## NbRuBi (F-43m)
PET-MAD-S 1.6 (machine-learned potential) results
enthalpy of formation: -0.19 eV atom⁻¹

## ZnGeO3 (P-1)
hybrid DFT (HSE06) results
enthalpy of formation: -1.57 eV atom⁻¹

## HfTaTi2N2 (Pm)
r2SCAN+SOC results
enthalpy of formation: -1.30 eV atom⁻¹

## La2Se3 (Pnma)
DFT (PBEsol) results
enthalpy of formation: -2.04 eV atom⁻¹
experimental value: La2Se3 (I-43d): formation enthalpy = -933.5 kJ/mol